DFT results

At the optB88-vdW//rev-vdW-DF2 level, surface decomposition of RuCl2(CO)3* to RuCl(CO)3* + Cl* on the Al termination of RuAl(100) (remark: this method puts whole depositions too far uphill) shows a surface reaction energy ΔE, each adsorbate in its own cell of -0.67 eV.
At the ωB97M-V/SMD//B3LYP-D4 level, the breaking of the Si-O bond in a cluster model of SiO2, Si(OSiH3)2F-OSiH3, on reaction with H2F3⁻ in the aqueous phase (3 further explicit waters, etchant at 1 mol/L, associative path) (remark: this method missed its lab check) shows a Gibbs free energy of the reactant complex relative to the separated reactants at 25 °C of 27.7 kJ/mol, a relative Gibbs energy of TS1 (Si-F bond forming and H transfer, 25 °C, separated reactants taken as zero) of 44.7 kJ/mol, a ΔGIM relative to the sum of the isolated reactants (adduct intermediate, T = 25 °C) of 13.8 kJ/mol, a relative Gibbs energy of TS2 at 25 °C (Si-O cleavage and 2 H transfers, separated reactants set to zero) of 45.2 kJ/mol and a Gibbs free energy of the product complex relative to the separated reactants at 25 °C of 0.1 kJ/mol.